Relaxed structures from a DFT study of these cases:
- MoF6 adsorbed on a full inhibitor layer of aniline (bound by aniline → C6H6N* + ½ H2; 2.6 per nm²) on bare Mo(110)
- the reaction [C6H6N]* + MoF6 → F* + [C6H6N]MoF5* at a full inhibitor layer of aniline (bound by aniline → C6H6N* + ½ H2; 2.6 per nm²) on bare Mo(110)
- the reaction MoF6 → MoF4* + F* + F* at a full inhibitor layer of aniline (bound by aniline → C6H6N* + ½ H2; 2.6 per nm²) on bare Mo(110)
- the reaction MoF6 → MoF5* + F* at a full inhibitor layer of aniline (bound by aniline → C6H6N* + ½ H2; 2.6 per nm²) on bare Mo(110)
- the reaction MoF6 → MoF4* + F* + F* at a full inhibitor layer of aniline (bound by aniline → C6H6N* + ½ H2; 2.6 per nm²), less one molecule per cell, on bare Mo(110)

They can include metastable forms and reference structures, such as a clean host or a free molecule. Learned potentials proposed many of the starting structures, and made any amorphous part.

A slab (C18F6H18Mo89N3, net moment 1.3 μB), relaxed in r2SCAN+rVV10 with the first 44 atoms held:
134
Lattice="12.9631 0 0 -6.1003 11.8623 0 0 0 25" pbc="T T F"
Mo 6.482 0 6
Mo 9.15 0.539 6
Mo 11.819 1.078 6
Mo 1.525 1.618 6
Mo 4.194 2.157 6
Mo 6.863 2.696 6
Mo 9.532 3.235 6
Mo -0.762 3.774 6
Mo 1.906 4.314 6
Mo 4.575 4.853 6
Mo 7.244 5.392 6
Mo -3.05 5.931 6
Mo -0.381 6.47 6
Mo 2.288 7.01 6
Mo 4.957 7.549 6
Mo 7.625 8.088 6
Mo -2.669 8.627 6
Mo 0 9.166 6
Mo 2.669 9.706 6
Mo 5.338 10.245 6
Mo -4.957 10.784 6
Mo -2.288 11.323 6
Mo 0 0 8.223
Mo 2.669 0.539 8.223
Mo 5.338 1.078 8.223
Mo 8.007 1.618 8.223
Mo 10.676 2.157 8.223
Mo 0.381 2.696 8.223
Mo 3.05 3.235 8.223
Mo 5.719 3.774 8.223
Mo 8.388 4.314 8.223
Mo -1.906 4.853 8.223
Mo 0.763 5.392 8.223
Mo 3.431 5.931 8.223
Mo 6.1 6.47 8.223
Mo 8.769 7.01 8.223
Mo -1.525 7.549 8.223
Mo 1.144 8.088 8.223
Mo 3.813 8.627 8.223
Mo 6.482 9.166 8.223
Mo -3.813 9.706 8.223
Mo -1.144 10.245 8.223
Mo 1.525 10.784 8.223
Mo 4.194 11.323 8.223
Mo 6.477 0.038 10.447
Mo 11.81 1.047 10.445
Mo 1.532 1.568 10.411
Mo 4.184 2.173 10.444
Mo 6.874 2.698 10.42
Mo 9.539 3.226 10.444
Mo 4.577 4.865 10.421
Mo 7.224 5.4 10.442
Mo 4.965 7.56 10.401
Mo 0.008 9.195 10.425
Mo -4.969 10.754 10.446
Mo 9.17 0.533 10.514
Mo -0.78 3.793 10.454
Mo 1.902 4.309 10.462
Mo 9.892 5.939 10.46
Mo -0.377 6.471 10.522
Mo 2.29 7.002 10.452
Mo 7.621 8.094 10.475
Mo -2.652 8.602 10.472
Mo 2.651 9.727 10.472
Mo 5.326 10.235 10.484
Mo -2.277 11.323 10.466
Mo 2.677 0.588 12.548
Mo 0.467 2.677 12.479
Mo 3.003 3.264 12.568
Mo 5.609 3.764 12.607
Mo 8.382 4.268 12.577
Mo 3.395 5.952 12.597
Mo 6.178 6.463 12.587
Mo -1.498 7.604 12.591
Mo 3.939 8.563 12.621
Mo -3.818 9.63 12.65
Mo -1.096 10.307 12.563
Mo 1.511 10.779 12.612
Mo 5.365 1.115 12.67
Mo 8.014 1.694 12.728
Mo 10.758 2.13 12.708
Mo -1.837 4.775 12.685
Mo 8.762 6.919 12.665
Mo 1.115 8.131 12.671
Mo 6.817 11.804 12.655
Mo 0.809 5.479 12.834
Mo 6.556 9.141 12.778
Mo 4.121 11.335 12.762
F -2.506 6.439 14.089
N 7.397 5.728 14.244
F -2.787 10.696 14.249
N -0.53 4.54 14.393
N 2.655 10.611 14.396
C 7.077 4.348 14.496
C -0.455 3.124 14.584
C 2.569 9.192 14.584
C 0.941 1.066 14.657
C 0.858 2.526 14.651
C 8.159 3.397 14.726
C 3.784 7.037 14.691
C 11.439 0.895 14.8
C 6.511 1.55 14.79
C 11.308 2.34 14.841
C 5.437 2.528 14.786
C 5.721 3.942 14.782
C 2.519 6.299 14.8
C 3.817 8.491 14.775
F 6.896 8.95 14.83
C 12.741 0.268 14.864
C 7.882 1.995 14.934
C 1.285 7.081 14.868
C 1.323 8.52 14.862
H 1.884 0.631 14.997
H 1.668 3.109 15.089
H 9.072 3.809 15.138
H 7.763 6.229 15.066
H 4.658 6.556 15.121
Mo -3.857 8.965 15.14
H 10.629 0.317 15.243
H 6.278 0.568 15.193
H 4.482 2.225 15.203
H -0.89 5.049 15.203
H 2.411 11.154 15.223
H 5.037 4.63 15.256
H 4.622 8.983 15.308
H 0.475 9.07 15.256
H 6.743 11.166 15.342
H 10.528 2.783 15.449
H 2.55 5.391 15.395
H 0.435 6.647 15.38
H 8.558 1.426 15.563
F -2.023 8.637 15.553
F 8.62 7.349 16.036
F -4.426 10.394 16.228
